## gas-phase dissociative ionization e⁻ + nPr → C2H5⁺ + CH2 + 2 e⁻, parent molecule: propyl radical
CCSD(T)//ωB97X-D3(BJ) results
remark: not checked against measurements
0 K thermochemical threshold energy: 12.24 eV

## ion-pair dissociation of gaseous ScF into Sc⁺ and F⁻ by electron impact
CCSD(T)//ωB97X-D3(BJ) results
remark: not checked against measurements
0 K thermochemical threshold energy: 9.49 eV

## gas-phase dissociative ionization e⁻ + Mo(NtBu)(NH2) → Mo(NtBu)⁺ + NH2 + 2 e⁻
B2GP-PLYP-D3(BJ)//ωB97X-D3(BJ) results
remark: not checked against measurements; spin-contaminated
0 K thermochemical threshold energy: 10.06 eV

## gas-phase ion-pair formation e⁻ + CrMe → Cr⁺ + CH3⁻ + e⁻
B2GP-PLYP-D3(BJ)//ωB97X-D3(BJ) results
remark: not checked against measurements
0 K thermochemical threshold energy: 8.70 eV

## the gas-phase dissociative ionization e⁻ + AlMe2(Me-amd) → AlMe2 + Me-amd⁺ (rearranged) + 2 e⁻, Me-amd: N,N'-dimethylacetamidinato
PBE0-D3(BJ)//ωB97X-D3(BJ) results
remark: not checked against measurements
0 K thermochemical threshold energy: 13.15 eV

## the gas-phase ion-pair formation e⁻ + Cu(OH)(dmap) → Cu(dmap)⁺ + OH⁻ + e⁻, dmap: 1-dimethylamino-2-propoxo
ωB97M-V//ωB97X-D3(BJ) results
remark: not checked against measurements
0 K thermochemical threshold energy: 8.63 eV

## dissociative ionization of gaseous MoCl2Br3 into MoCl2Br2 + Br⁺ + 2 e⁻ by electron impact
CCSD(T)//ωB97X-D3(BJ) results
remark: not checked against measurements; some of this molecule's thresholds have a large triples correction
0 K thermochemical threshold energy: 12.93 eV

## gas-phase ion-pair formation e⁻ + Bi(vinyl)3 → Bi(vinyl)2⁺ + C2H3⁻ + e⁻
PBE0-D3(BJ)//ωB97X-D3(BJ) results
remark: not checked against measurements
0 K thermochemical threshold energy: 8.78 eV

## gas-phase dissociative electron attachment e⁻ + Ti(OtBu)3 → Ti(OtBu)2⁻ + OtBu
ωB97M-V//ωB97X-D3(BJ) results
remark: not checked against measurements
0 K thermochemical threshold energy: 4.03 eV

## electron-impact fragmentation of GaFBr2 gas into the cation GaFBr⁺ and the atomic anion Br⁻
r2SCAN-D4//ωB97X-D3(BJ) results
remark: not checked against measurements
0 K thermochemical threshold energy: 8.74 eV

## gas-phase dissociative electron attachment e⁻ + Nb(NtBu)Cl3 → NbCl3 + NtBu⁻
r2SCAN-D4//ωB97X-D3(BJ) results
remark: not checked against measurements; the double hybrid and the other functionals disagree
0 K thermochemical threshold energy: 5.29 eV

## electron-impact ion-pair formation from gas-phase As(OH) giving As⁺ + OH⁻
r2SCAN-D4//ωB97X-D3(BJ) results
remark: not checked against measurements; an atom's spin-orbit lowering may be too small
0 K thermochemical threshold energy: 11.60 eV

## gas-phase ion-pair formation e⁻ + InMe2(SiH3) → InMe2⁺ + SiH3⁻ + e⁻
B2GP-PLYP-D3(BJ)//ωB97X-D3(BJ) results
remark: not checked against measurements
0 K thermochemical threshold energy: 7.19 eV

## gas-phase dissociative ionization e⁻ + AlCl2(OiPr) → AlCl(OiPr) + Cl⁺ + 2 e⁻
PBE0-D3(BJ)//ωB97X-D3(BJ) results
remark: not checked against measurements
0 K thermochemical threshold energy: 17.87 eV

## ion-pair production in the gas phase (e + SnH(NH2)2 → SnH(NH2)⁺ + NH2⁻ + e)
B2GP-PLYP-D3(BJ)//ωB97X-D3(BJ) results
remark: not checked against measurements
0 K thermochemical threshold energy: 9.36 eV

## gas-phase dissociative electron attachment e⁻ + Ti(NHMe)4 → Ti(NHMe)3 + NHMe⁻
PBE0-D3(BJ)//ωB97X-D3(BJ) results
remark: not checked against measurements
0 K thermochemical threshold energy: 3.08 eV

## dissociative ionization of gaseous BH(PH3) into B(PH3) + H⁺ + 2 e⁻ by electron impact
PBE0-D3(BJ)//ωB97X-D3(BJ) results
remark: not checked against measurements; a ground state's spin is unsure
0 K thermochemical threshold energy: 17.67 eV

## electron-impact fragmentation of IrCl2Br gas into the cation IrCl2⁺ and the atomic anion Br⁻
PBE0-D3(BJ)//ωB97X-D3(BJ) results
remark: not checked against measurements
0 K thermochemical threshold energy: 8.64 eV

## electron ionization of gaseous Si(CF3)2 with neutral loss of Si(CF3) to leave CF3⁺ and 2 free electrons
r2SCAN-D4//ωB97X-D3(BJ) results
remark: not checked against measurements
0 K thermochemical threshold energy: 11.86 eV

## gas-phase dissociative ionization e⁻ + Ti(MeCp)I3 → Ti(MeCp)I2⁺ + I + 2 e⁻
B2GP-PLYP-D3(BJ)//ωB97X-D3(BJ) results
remark: not checked against measurements
0 K thermochemical threshold energy: 9.75 eV

## gas-phase dissociative ionization e⁻ + ZnEt(OSiH3) → Zn(OSiH3)⁺ + C2H5 + 2 e⁻
ωB97M-V//ωB97X-D3(BJ) results
remark: not checked against measurements
0 K thermochemical threshold energy: 11.75 eV

## dissociative electron capture by gaseous MoS3 to give MoS2 + S⁻
ωB97M-V//ωB97X-D3(BJ) results
remark: not checked against measurements; unsure, as CCSD(T) disagrees
0 K thermochemical threshold energy: 1.87 eV

## gas-phase dissociative electron attachment e⁻ + BaMe2 → BaMe⁻ + CH3
ωB97M-V//ωB97X-D3(BJ) results
remark: not checked against measurements
0 K thermochemical threshold energy: 1.35 eV

## gas-phase DEA pathway from GeCl3(NH2) to the fragment anion NH2⁻ and its neutral counterpart GeCl3
PBE0-D3(BJ)//ωB97X-D3(BJ) results
remark: not checked against measurements
0 K thermochemical threshold energy: 2.87 eV